We ran r²SCAN on a Zr substitutional on In in ordered In0.5Al0.5P in P-4m2 and found that its Bader charge on Zr for defect charge state q = +1 is 1.90 e.
When a top Zr atom (originally bonded to 6 F; already out on the surface, 6.4 Å from its lattice site) carrying 3 tfac (the surface has 3 F fewer; tfac = trifluoroacetylacetonate) on fluorinated (-111) facet of m-ZrO2 carrying 18.0 F per square nanometre (after surface restructuring, in a cell of 1.33 nm²) is calculated with r2SCAN+rVV10 (remark: crowded by its periodic images; includes a rearrangement of the surface; the surface has many rebuilt forms, and lower ones may exist; the surface is metastable, as it has a lower form), the Bader charge of the Zr atom is 2.79 e, the total net charge on the ligands (Bader) is -1.82 e, the outward displacement of the Zr atom is 0.31 angstrom, the d_min(Zr–surface) is 2.13 angstrom and the number of unbroken bonds between the Zr atom and the surface is 2.